Simulation summary

Compound & Case & Functional & Remark & Result \\
\hline
bare (111)-oriented iridium surface & surface Ir atom (bonded to H and 9 Ir; 0.1 Å above the adsorbate-free surface's top heavy atom) beside intact adsorbed SiH(NMe2)3, 0.98 nm⁻² coverage & r²SCAN ΔSCF on r²SCAN+rVV10 geometries & its lab check passed, but had no case like this; at best metastable, as a reacted form is lower & core-level Ir 4f7/2 binding energy (from the Fermi level, calibrated to one measured line) 60.58 eV; core-level Ir 4f7/2 binding-energy shift (relative to the substrate's own line) -0.23 eV; initial-state part of the Ir 4f7/2 shift (relative to the substrate's own line) -0.33 eV; final-state (screening) part of the Ir 4f7/2 shift (relative to the substrate's own line) 0.10 eV \\
LaAlO$_{3}$ in the amorphous state & reaction La-O + NH3 → La-NH2 + H-O of one molecule with one La-O bond, at one 2.37 Å bond picked for a low product, with the attacked La bonded to 6 O, and the leaving O to 4 La at angles of 96°, 115° and 138° to the bond & rev-vdW-DF2 on r²SCAN+rVV10 geometries & not checked against measurements; a learned potential made the glass; other bonds change too; the search is unsure in glasses with a metal & energy of the molecule beside the bond before it reacts (relative to the free gas and the empty glass) -0.72 eV \\
Ti_5 adsorbed on pristine β-Mo$_{2}$N(001) & most stable cluster geometry obtained, surface reaction not included & RPBE & the same calculation in r2SCAN+rVV10 missed its lab check; rests on an intact structure that is metastable against reacting with the surface & binding energy per atom against isolated adatoms (positive if bound) 0.63 eV; energy to detach one atom as an isolated adatom 0.53 eV; energy per atom relative to the bulk metal 0.34 eV; binding energy per atom against free atoms (positive if bound) 4.47 eV; energy to split into adsorbed clusters of 3 and 2 atoms 1.21 eV \\
amorphous In-Zn-O with In:Zn = 5:1 & In atom (bonded to 6 O; 3.52 Å from the defect) at an O vacancy holding two H (charge 0; as two H on metals; the missing O was bonded to 3 In; nearest metals In at 2.0 Å, In at 2.1 Å, In at 2.3 Å, In at 2.8 Å and In at 3.3 Å) & r2SCAN & not checked against measurements; a learned potential made the glass; with the core hole its sign may differ & initial-state In 1s binding-energy shift (relative to its element's mean in the defect-free film) 0.04 eV; initial-state In 1s binding-energy shift (relative to the same atom without the defect) 0.03 eV \\